First-principles data

amorphous InGaZnO4 of low density (4.75 g/cm³), Ga atom (bonded to 4 O at 1.81 to 1.91 Å) (the higher in coupling of 2 such), defect-free, quenched sample 2; HSE06 on r2SCAN geometries (remark: such values missed their lab check; a learned potential made the glass); quadrupole coupling C_Q of ⁷¹Ga: 18.6 MHz
Ta in place of Hf paired with N in place of O at the 180° domain wall on (010) in polar orthorhombic (Pca21) Hf0.5Zr0.5O2, with the tetragonal pattern reversed and the polar layers in register, which is locally Pbca, cations ordered in planes that alternate along c, charge 0, defect at (0, 0, 0) and (0.25, -0.25, 0.25) of the non-polar parent's cell, 3-fold O site, one defect per 53 Å² of wall; LDA on r2SCAN+rVV10 geometries (remark: not checked against measurements); binding energy to the wall (positive if they attract): 0.079 eV; size of its energy difference between the two domains: 0.000 eV
polar orthorhombic (Pca21) HfO2 with La on 6.25% of the cation sites, Gd on 6.25% of the cation sites and compensating vacancies on 3.12% of the O sites, stress-free, one quasi-random Hf28La2Gd2O62 cell, uniform polarization reversal with oxygen crossing the cation planes, through Pbcm; r2SCAN (remark: the same calculation in r2SCAN+rVV10 missed its lab check; real films switch at far lower fields); intrinsic coercive field from the path's steepest slope (forward): 28.5 MV/cm; intrinsic coercive field from the path's steepest slope (backward): 17.8 MV/cm
HfZrO4 in Pc, Fe on Hf's site, polar orthorhombic phase, Hf and Zr in alternate (001) planes, charge 0, spin 3, about C1 symmetry, nucleus: Zr with 7 O at 2.02 to 2.29 Å, 3.69 Å from the atom with the most spin; PBEsol on HSE06 geometries (remark: hardly checked against measurements for such a metal; a lower, rearranged state exists; not a gapped ground state in this method; the isotropic part is numerically unsure by about 3 MHz; the isotropic part lacks core polarization); isotropic ⁹¹Zr hyperfine coupling a: -1.83 MHz
gaseous YCl3(CO), name: carbonyltrichloroyttrium; binary-encounter-Bethe (BEB) theory on Hartree-Fock orbitals with an ωB97M-V threshold (remark: not checked against measurements; Hartree-Fock's electronic state may differ from DFT's); electron-impact ionization rate coefficient (Maxwellian electrons, kT = 2 eV): 2.4e-16 m³/s; electron-impact ionization rate coefficient (Maxwellian electrons, kT = 3 eV): 2.5e-15 m³/s; electron-impact ionization rate coefficient (Maxwellian electrons, kT = 5 eV): 1.9e-14 m³/s; electron-impact ionization rate coefficient (Maxwellian electrons, kT = 10 eV): 1e-13 m³/s
P42/mnm phase of SnO2 containing 1.1×10²¹ bromine atoms per cm³ in place of 2.08% of its oxygen atoms, periodic array of neutral dopants, at the undoped r2SCAN lattice, site symmetry m, no spin-orbit coupling; HSE06 on r2SCAN geometries (remark: not checked against measurements; another form is close in energy, and other methods may prefer it); shift of the valence band edge on doping (aligned at the host's cores): -0.011 eV; spectral weight kept by the valence band edge: 85 %; share of the valence band edge on Br: 4.4 %; shift of the conduction band edge on doping (aligned at the host's cores): -0.117 eV; spectral weight kept by the conduction band edge: 98 %; share of the conduction band edge on Br: 1.2 %
the gas-phase ion-pair formation e⁻ + TaF(OH) → Ta(OH)⁺ + F⁻ + e⁻; CCSD(T)//ωB97X-D3(BJ) (remark: not checked against measurements; a ground state's spin is unsure); thermochemical threshold energy at 0 K: 10.21 eV
the gas-phase ion-pair formation e⁻ + AsOCl → AsCl⁺ + O⁻ + e⁻; PBE0-D3(BJ)//ωB97X-D3(BJ) (remark: not checked against measurements); thermochemical threshold energy at 0 K: 12.61 eV